{"compound": "Si dangling bond (backed by two O and one Si) with added NH2 near the interface of SiO2 on Si(110)", "system": "z = 1.4 Å into amorphous SiO2, with z = 0 at interface 1", "method": "HSE", "remark": "one site in one model; the site was built around H, so may be tight; a lower structure may be missing; not checked against measurements", "BE relative to a free NH2 radical (positive = bound), charge state 0 initial and final [eV]": 4.34, "binding energy (positive if bound) relative to a free NH2 radical (Fermi level at the VBM of Si) [eV]": 3.72, "binding energy (positive if bound) relative to a free NH2 radical (Fermi level at mid-gap of Si) [eV]": 4.28, "binding energy (positive if bound) relative to a free NH2 radical (Fermi level at the CBM of Si) [eV]": 4.34}